formula & system & theory & remark & result \\
\hline
wurtzite CoO(0001) with 5.7 bridging OH per nm² (a model of cobalt's native oxide) & tetrakis(dimethylamido)hafnium adsorbed on a full inhibitor layer of ethanol (bound by EtOH + OH* → C2H5O* + H2O; 5.7 per nm²), less one molecule per cell,, 1.40 nm² cell & rev-vdW-DF2//r²SCAN+rVV10 & not checked against measurements; this method nearly closes the oxide's gap & energy of molecular adsorption, with negative values meaning bound -0.56 eV \\
amorphous WO$_3$ with 4.1 OH/nm² (model of the native oxide on W) & reaction O-H* + Mo(NMe2)4 → O-Mo(NMe2)3* + HNMe2 (Mo(NMe2)4 = tetrakis(dimethylamido)molybdenum), cell footprint 1.46 nm² & HSE06-D3(BJ)//r²SCAN+rVV10 & r2SCAN+rVV10 missed its lab check on barriers; a lower path may exist; its electronic state is in doubt; one patch of a glass that a learned potential made & transition-state energy relative to the adsorbed state -0.22 eV; transition-state energy relative to the separated reactants -1.52 eV \\